Calculated properties

With LDA, we obtain for the (001) surface of La3Bi2Te (Immm) (13.8 Å film) a density of states within about 0.2 eV of the Fermi energy of 0.567 states/eV per atom.

With PBEsol+DMFT, we obtain for a (0 0 1) slab of tetragonal Co8In (I4/mmm) (3.6 Å thick) a calculated VBM–CBM gap of 0.00 eV.

With PET-OMat-S (machine-learned potential), we obtain for an I_S center in monoclinic In3Se2S (C2/m) (substituted fraction x = 1/6) (remark: doubtful: it includes the strain energy of another functional's geometry) a substitutional energy of 0.53 eV.

Calculations on the (100) surface of AgInBi (Immm) (6.2 Å film) with r²SCAN yield a nearest-neighbor distance averaged over all atoms of 2.864 angstrom, a slab thickness between the outermost nuclei of 5.069 angstrom and a minimum nearest-neighbour distance of 2.639 angstrom.

Calculations on orthorhombic Cu5In (Cmmm) with GGA-PBEsol yield a volume of 12.9 Å3/atom.

With optB86b-vdW, we obtain for an In_Zn center (site 1 of 2) in black ZnP2 (substituted fraction x = 1/8) (remark: doubtful: it includes the strain energy of another functional's geometry) a substitutional energy of 1.27 eV.

With r²SCAN, we obtain for Na substituting for Zr in ZrIrPt2 (P4/mmm) (1 in 8) a lattice parameter along the a axis of 3.963 angstrom, a c-axis lattice parameter of 4.033 angstrom, an average distance from the dopant site to its 12 nearest neighbors of 2.825 angstrom and a relative change in volume per atom of -0.670 %.

With r2SCAN+SOC, we obtain for a V_N⁰ center (site 1 of 5) in trigonal Hf4Ti2CN5 (P3m1) (48-atom supercell) a density of states within about 0.4 eV of the Fermi energy of 0.318 states/eV per atom.

Calculations on monoclinic Ga5AlP4As2 (Cm) with HSE yield a ΔEf of -0.52 eV per atom.

Calculations on a (1 0 0) slab of tetragonal TiSiC2 (P-4m2) (4.8 Å thick) with GGA-PBEsol yield a γ_surf of 2.20 J m⁻².

With MS-B86bl, we obtain for Sn substituting for Al in RhCuAl2 (Fm-3m) (1 in 16) a density of states within about 0.4 eV of the Fermi energy of 0.362 states/eV per atom.

With HSE12, we obtain for a Zr_Sr center in cubic ordered Sr0.125Ca0.875 (Fm-3m) (substituted fraction x = 1/4) a density of states within about 0.4 eV of the Fermi energy of 0.893 states/eV per atom.

With GGA-PBEsol, we obtain for a Bi_Fe center (13-fold site) in epsilon-Fe5Al8 (substituted fraction x = 1/10) a substitutional energy of 3.10 eV.

Calculations on cubic Ti2Co6B (Fm-3m) with GGA-PBEsol (remark: without LO-TO splitting) yield a highest optical phonon frequency at Γ of 727 cm-1.

Calculations on a (1 0 0) slab of tetragonal AlB2As3 (I-4m2) (8.9 Å thick) with GGA-PBEsol (remark: doubtful) yield a workfunction of 4.74 eV.

Calculations on a (010) surface slab of Cu2SnS3 (~11 Å thick, indexed on the ordered crystal's axes) with rev-vdW-DF2 yield an ionization potential of 4.91 eV.

With HSE, we obtain for tetragonal TiMnSb (P4/nmm) (remark: doubtful: it includes the strain energy of another functional's geometry) a ΔEf of 0.18 eV per atom.

With HSE, we obtain for a V_Pb⁰ center in tetragonal BaPbCl4 (P4/mmm) (24-atom supercell, referenced to the pure elements) (remark: doubtful: it includes the strain energy of another functional's geometry) an E_form of 6.60 eV.

With r²SCAN, we obtain for Bi substituting for Fe (4-fold site) in Fe3O4 (I41/amd) (1 in 12) a density of states within about 0.4 eV of the Fermi energy of 0.477 states/eV per atom, a degree of spin polarisation around EF of -99.76 %, a total spin magnetic moment of the cell of 51 μ_B and a highest spin moment of any atom of 3.915 μ_B.

With r²SCAN, we obtain for cubic ordered Hf0.5Zr0.5Zn2 (F-43m) a density of states within about 0.4 eV of the Fermi energy of 0.921 states/eV per atom.

With GGA-PBEsol, we obtain for a (0 0 1) slab of orthorhombic ScPtAl (Pnma) (11.3 Å thick) a γ_surf of 1.77 J m⁻².

With r²SCAN, we obtain for LaTiPO (P4/nmm) a lattice parameter along the a axis of 4.100 angstrom and a c-axis lattice parameter of 8.985 angstrom.

Calculations on a (1 0 1) slab of gamma-ZrH (8.1 Å thick) with WC yield a density of states within about 0.2 eV of the Fermi energy of 0.886 states/eV per atom.

With MACE-MPA-0+D3(BJ) (machine-learned potential), we obtain for Ga substituting for Zn (next to 1 Se and 3 Te) in HgZn3SeTe3 (Amm2) (1 in 12) a substitutional energy of 0.54 eV.